According to EAM (force field), tetragonal NiPtAl4 (space group #123) (1 + 1 superlattice) has an atomic volume of 16.9 A^3/atom.
At the vdW-DF2 level, Ni2AgPb (space group I4/mmm) shows a calculated band gap of 0.00 eV.
At the HSE06 level, hexagonal TiNbIr2SiGe (space group #187) (2 + 2 superlattice) shows a calculated band gap of 0.00 eV.
At the PBEsol level, trigonal Co4Al4GaGe (space group #164) (2 + 2 superlattice) shows a calculated band gap of 0.00 eV.
According to SCAN+rVV10, 1T-chromium ditelluride has a formation energy of -0.31 eV/atom.
At the PBE0-1/3 level, hexagonal LaCmCl6 (space group #174) shows a maximum spin magnetic moment on a single atom of 6.765 Bohr magnetons.
At the EAM (force field) level, cubic Ti6AgAu (space group #210) (2 + 2 superlattice) shows an atomic volume of 18.4 A^3/atom.
At the r2SCAN level, monoclinic CaMgPN3 (space group #8) (1 + 1 superlattice) shows a CBM effective mass of 0.40 m_0.
According to HSE06, cubic AlNbO4 (aluminum niobate) (space group #227) has a formation energy of -2.79 eV/atom.
According to r2SCAN, hexagonal ScInTe2 (space group #187) (4 + 4 superlattice) has a volumetric mass density of 5.745 g/cm^3, an average nearest-neighbor distance ⟨dNN⟩ of 3.007 angstrom, a lattice constant a of 4.237 angstrom, a unit-cell parameter c of 30.85 angstrom, a Sc–neighbour distance averaged over the 6 closest atoms of 2.968 angstrom and an In–neighbour distance averaged over the 6 closest atoms of 3.290 angstrom.
According to r2SCAN+rVV10+SOC, tetragonal Pb5SnSe6 (space group #123) has an atomic volume of 28.4 A^3/atom.
At the HSE06 level, trigonal NbMo2 (space group #164) shows an atomic volume of 16.1 A^3/atom.
According to PET-OMAD-S (machine-learned potential), hexagonal Pb3NBi (space group #194) has a formation energy of 0.25 eV/atom.
At the r2SCAN level, orthorhombic NiIrGe2 (space group #26) (1 + 1 superlattice) shows a spectral reflectance at 589 nm of 49.64 %, a n at 589 nm of 3.442, an extinction coefficient κ (λ = 589 nm) of 2.758, a n at 193 nm of 1.842 and an extinction coefficient κ (λ = 193 nm) of 2.536.
At the MACE-MPA-0 (machine-learned potential) level, hexagonal NbRuCo (space group #194) shows a formation energy of -0.24 eV/atom.
According to HSE06, Mg3Cd3Se2Te4 (space group Cm) has a Se–neighbour distance averaged over the 4 closest atoms of 2.641 angstrom.